Q: What does r2SCAN give for Sr2SnPbSi (space group Pm) (+2.4% biaxial strain in the (010) plane)?
A: The frequency of the lowest Γ-point optical mode (negative values denote imaginary frequencies) is 49.93 cm⁻¹.

Task: estimate the PBEsol result for PbGe2Si7 (space group R3m, no. 160).
Answer: density of states within about 0.2 eV of the Fermi energy 0.122 states/eV per atom, Hill shear modulus 42.11 GPa, Hill-averaged Young's modulus 106.6 GPa, elastic stiffness constant C11 137.2 GPa, elastic stiffness constant C12 51.17 GPa and elastic stiffness constant C13 39.57 GPa

Q: What does r²SCAN+SOC give for ZrTa2Ge2Si4 (space group C222, no. 21)?
A: The heat of formation is -0.41 eV/atom.

Task: estimate the PET-OMat-S (machine-learned potential) result for AgSn2 (space group I4/mcm, no. 140).
Answer: mean atomic volume 24.0 Å³/atom

Q: What does r²SCAN+SOC give for AgGa4AlSe8 (space group P-42m, no. 111)?
A: The mean atomic volume is 25.0 Å³/atom.

Task: estimate the PBEsol result for Hg2PCl2 (space group C2/m, no. 12).
Answer: frequency of the lowest Γ-point optical mode (negative values denote imaginary frequencies) 24.34 cm⁻¹, ⟨ε∞⟩ 7.192 and directionally averaged long-wavelength refractive index 2.682

Task: estimate the optB86b-vdW result for YCo2SiAs (space group Fmm2, no. 42).
Answer: total magnetic moment per atom 0.22 μB per atom

Q: What does PBEsol give for Ru10SiGe (space group C2/m)?
A: The mean atomic volume is 13.4 Å³/atom.

Task: estimate the PBEsol result for MnAg2 (space group P4/nmm) (on the lattice of TiAg2).
Answer: total magnetic moment per atom 1.16 μB per atom

Task: estimate the PET-OMat-S (machine-learned potential) result for Nb4Rh (space group I4/m, no. 87).
Answer: frequency of the lowest Γ-point optical mode (negative values denote imaginary frequencies) 116.7 cm⁻¹

Task: estimate the PET-MAD-S 1.6 (machine-learned potential) result for Mg3NSb (space group Pm-3m, no. 221).
Answer: average κL at 300 K 7.958 W/m-K and average lattice thermal conductivity of the isotopically pure crystal at 300 K 8.149 W/m-K

Q: What does PBEsol give for Zr2Ta2Rh (space group I4/mmm, no. 139) (remark: without LO-TO splitting)?
A: The highest optical phonon frequency at Γ is 217 cm⁻¹.